DFT results

[r2SCAN ΔSCF on r2SCAN+rVV10 geometries] adsorbate-free Cu(111), surface Cu atom (bonded to 9 Cu, and to C of the adsorbate; 0.1 Å above the adsorbate-free surface's top heavy atom; Cu-Cu 2.50 to 2.59 Å, Cu-adsorbate C 2.40 Å; one of 2 alike) beside reacted Cr(CO)6 (split into C5CrO5 (on Cu) and CO (on Cu)), surface concentration Γ = 1.14 nm⁻² (remark: its lab check passed, but had no case like this; other products may be lower): Fermi-referenced Cu 2p3/2 XPS binding energy calibrated to a single measured peak = 932.67 eV, Cu 2p3/2 chemical shift referenced to the substrate's own Cu 2p3/2 line = -0.14 eV, ΔBE_initial(Cu 2p3/2) vs. substrate peak = -0.21 eV, final-state component of the Cu 2p3/2 CLS (referenced to the substrate line) = 0.07 eV